Computed values

| Compound | Symmetry | System | Functional | Remark | Result |
|---|---|---|---|---|---|
| SiMe3Cl adsorbed on bare amorphous HfO2 | - | molecular adsorption, coverage 0.84 nm⁻² | ωB97M-V//r²SCAN+rVV10 | not checked against measurements; one small patch, and a learned potential made the glass; at best metastable, as a reacted form is lower in r2SCAN+rVV10 | binding energy to the surface (negative if bound) -1.14 eV |
| α-In2Se3-type Al2SeTe2 monolayer ordered Se-Al-Te-Al-Te upward | - | AbCaB form (two octahedral metals, centred middle anion), relaxed in-plane lattice, vs. polar form with the bottom metal fourfold | LDA | not checked against measurements; rough, as the gap is nearly or fully closed; the gap closes away from the polar form, so it's sensitive to the k-mesh | ΔE relative to the polar phase -19.84 meV per 5-atom cell |
| O4 Si1 Zr1 | I41/amd | pair made of a hydrogen interstitial and an oxygen monovacancy, charge -3, C1 symmetry, local vibrational mode: the highest of 3, mainly a stretch of Zr-H | r2SCAN | - | harmonic frequency shift on replacing the defect's hydrogen with deuterium -475.2 cm⁻¹; H/D wavenumber ratio in the harmonic approximation on deuteration of the defect 1.402 |
| boundary diffusion of C in hcp Ru along the (10-13)[1-210] symmetric tilt boundary | - | - | PBEsol | the same calculation in r2SCAN missed its lab check | segregation energy referenced to the solute's lowest-energy site in bulk Ru (negative values favor segregation) -1.43 eV |
| a free-standing (101) film of 6 cation layers cut from anatase (I41/amd) TiO2 | - | 2×1 cell, bare, doped with 2 Lu for Ti and 1 O vacancy per 39 Å² cell, dopants in the outermost cation layer | LDA on r²SCAN+rVV10 geometries | not checked against measurements | solution energy (taking up bixbyite Lu2O3 and giving off rutile TiO2) 0.979 eV per Lu; doping-induced shift of the dopant-side vacuum level relative to the far-side vacuum level -1.01 eV |
| amorphous Ga-Zn-O with Ga:Zn = 1:5 | - | O atom (neighbours Zn at 1.95 Å (which has 4 O), Zn at 1.97 Å (4 O), Zn at 1.98 Å (4 O), Zn at 1.99 Å (4 O)), non-defective cell, melt-quench realization 4, spectrum broadened by 1 eV, photon energies calibrated using the experimental ZnO peak | r²SCAN with half a core hole | such values missed their lab check; a learned potential made the glass | O K-edge absorption threshold (taken at a cross-section of 0.25 Mb) 532.05 eV; normalized first moment of the O K-edge XAS spectrum over 528–548 eV 538.94 eV; O K-edge XAS peak position (1st of 3 peaks) 536.7 eV; absorption peak position E_peak at the O K edge (peak 2 of 3) 543.1 eV; oxygen K-edge NEXAFS peak position (3rd peak out of 3) 546.1 eV |
| gallium phosphide GaP | F-43m | Cu_i at the P-terminated core of the Lomer dislocation, Burgers vector 1/2⟨110⟩, line along ⟨110⟩, glide plane (001), core structure: 5/7 ring, one defect per 15.4 Å of line | r2SCAN | this method missed its lab check in Si; may be much too strong, as the cell's other dislocations add to the shear; includes the potential of a charged line, which depends on the cell; the crystal between the cell's cores is strongly sheared | binding energy to the dislocation (positive = attractive) at a Fermi level 0.34 eV above the VBM 0.11 eV; binding energy to the dislocation (positive = attractive) at a Fermi level 1.14 eV above the VBM 1.13 eV |
| amorphous Al2O3 capacitor with TiN(001) electrodes | - | O atom (bonded to 3 Al at 1.73 to 1.82 Å; 2.6 Å from the defect's centre; 3.7 Å into the amorphous Al2O3 from the electrode's outer plane) at N on O's site (2.1 Å into the amorphous Al2O3 from the electrode's outer plane) in a stack | PBEsol ΔSCF on r²SCAN geometries | atoms' shifts narrowly missed their lab check; one small model of the interface; the stack has a lower, rebuilt form; the shift's zero is unsure by a few tenths of an eV | ΔEB(O 1s) relative to the mean EB 3 to 5.5 Å from the metal in amorphous Al2O3 without the defect -0.34 eV; initial-state contribution to the O 1s core-level shift relative to the average line 3 to 5.5 Å from the metal in defect-free amorphous Al2O3 -0.28 eV; total minus initial-state O 1s binding-energy shift, both referenced to the average 3–5.5 Å from the metal in amorphous Al2O3 without the defect -0.06 eV |
| polar orthorhombic (Pca21) HfO2 with Mg on 6.25% of the cation sites and compensating vacancies on 3.12% of the O sites | - | (001) film at -2% biaxial strain, one quasi-random Hf30Mg2O62 cell, uniform polarization reversal with oxygen crossing the cation planes, through Pbcm | LDA | the same calculation in r2SCAN+rVV10 missed its lab check; real films switch at far lower fields | Ec,int from the path's maximum slope, forward direction 27.4 MV/cm; intrinsic coercive field from the maximum slope of the switching path, backward 17.6 MV/cm |
| wurtzite BeO | - | nitrogen interstitial, charge state -1, free-carrier scattering neglected, defect concentration 1 × 10²⁰ cm⁻³ | PBEsol (partly with r²SCAN force constants) + T-matrix and Boltzmann transport | the same calculation in r2SCAN missed its lab check on dopants that give free carriers; the defect's scattering is probably a little low | mean inverse phonon lifetime at 3 THz from defect-induced force-constant changes alone 2.7 ns⁻¹; mean inverse phonon lifetime at 4 THz from defect-induced force-constant changes alone 11 ns⁻¹; mean inverse phonon lifetime at 6 THz from defect-induced force-constant changes alone 190 ns⁻¹; mean inverse phonon lifetime at 8 THz from defect-induced force-constant changes alone 130 ns⁻¹; mean inverse phonon lifetime at 12 THz from defect-induced force-constant changes alone 120 ns⁻¹; mean inverse phonon lifetime at 16 THz from defect-induced force-constant changes alone 130 ns⁻¹ |
| amorphous indium gallium zinc oxide with an atomic ratio of In:Ga:Zn = 1:3:6 | - | O atom (of a hydroxyl; neighbours Zn at 2.01 Å (which has 4 O), In at 2.24 Å (4 O); H at 0.980 Å; 0.98 Å from the defect) at interstitial H (charge -1; as a hydroxyl; nearest metals Zn at 2.5 Å, Zn at 2.6 Å, In at 2.7 Å, In at 2.8 Å and In at 3.1 Å) | HSE06 ΔSCF on r²SCAN geometries | a learned potential made the glass; metals trap two of the electrons, and in HSE06 such forms are almost never as stable as charge +1; without the cell's charged background, about 0.2 eV higher per unit of positive charge | O 1s chemical shift in binding energy, referenced to the average of all O sites in the defect-free film 0.23 eV |
| reaction HfCp2(NH)* + H* → HfCp(NH)* + CpH* on Hf/N-terminated HfN(100) | - | - | harmonic transition-state theory on optB88-vdW//rev-vdW-DF2 | the same calculation in rev-vdW-DF2 missed its lab check on barriers; an adsorbate's ring lies on the surface, and has nearly left its metal; the saddle is only one stage's, and another may be higher; the barrier may be far too high, as the path may not begin at the reactant's lowest pose; DFT didn't follow the whole path | base-10 logarithm of the per-site forward rate constant in s⁻¹ at 200 °C and unit coverages -8.4; base-10 logarithm of the per-site forward rate constant in s⁻¹ at 300 °C and unit coverages -4.7; base-10 logarithm of the per-site forward rate constant in s⁻¹ at 400 °C and unit coverages -2.1 |
| beta-Si3N4 | - | carbon substituting for silicon, spin state with total moment 0 μB for defect charge -2 and 1 μB for defect charge -3 | r2SCAN | one charge is never the lowest (negative U); one vibration describes it poorly; from an extrapolated curve; such barriers missed their lab check, and real ones can be far lower | Marcus barrier for electron capture in charge state -2 0.36 eV |
| amorphous indium gallium zinc oxide with an atomic ratio of In:Ga:Zn = 3:1:1 | - | In atom (bonded to 5 O; 3.71 Å from the defect) at an O vacancy holding one H (charge +1; as H on metal; the missing O was bonded to 3 In; nearest metals In at 2.0 Å, In at 2.1 Å, In at 2.3 Å, Zn at 2.8 Å and Ga at 3.3 Å) | HSE06 on r²SCAN geometries | such values missed their lab check, which had only other elements; a learned potential made the glass; includes a lasting rearrangement of the glass | ¹¹⁵In quadrupolar coupling constant C_Q 253 MHz |
| HBr on 1 ML F-capped Si(111) (one F atop each top Si) | - | molecular adsorption, coverage 0.87 nm⁻² | r²SCAN+rVV10 | not checked against measurements; an idealized termination | binding energy to the surface (negative if bound) -0.12 eV |
| layered hexagonal AlN co-doped with 4.17 cat% Sr and 4.17 cat% Ti, held flat | - | zero external stress, random alloy modelled by one Al44Sr2Ti2N48 SQS | PBEsol | not checked against measurements | relative energy (wurtzite phase = 0) 196.6 meV per formula unit |